formula & symmetry & case & functional & result \\
\hline
AlN & P63mc & periodically ordered alloy containing 1 Be_Al per 8 Al lattice sites, wurtzite phase, neutral Al7BeN8 cell with P3m1 symmetry & RPBE & average lattice parameter a referred to the host unit cell 3.126 Å; average lattice parameter c referred to the host unit cell 4.974 Å \\
Si & Fd-3m & periodically ordered alloy containing 1 Sn_Si per 16 Si lattice sites, cell formula Si15Sn, SG F-43m, charge 0 & DFT-PBEsol & average lattice parameter a referred to the host unit cell 5.504 Å \\